Simulation summary

| compound | symmetry | system | functional | theoretical band gap [eV] |
|---|---|---|---|---|
| In3GaAl2N6 | P3m1 | +2.4% biaxial strain in the (0001) plane | optPBE-vdW | 0.47 |
| Pb3Te4 | R-3m, #166 | - | HSE | 0.00 |